GeSi<sub>7</sub> [Pmm2] by PBEsol → lattice parameter a 3.862 Å, lattice parameter b 7.729 Å, unit-cell parameter c 5.451 Å, crystallographic density D<sub>x</sub> 2.747 g/cc, ⟨d<sub>NN</sub>⟩ 2.356 Å
InB3N2P2 [Cm] by rev-vdW-DF2 → crystallographic density D<sub>x</sub> 4.359 g/cc, ⟨d<sub>NN</sub>⟩ 1.782 Å, lattice parameter a 11.70 Å, lattice parameter b 3.139 Å, unit-cell parameter c 5.501 Å, lattice parameter β (conventional cell) 116.6 deg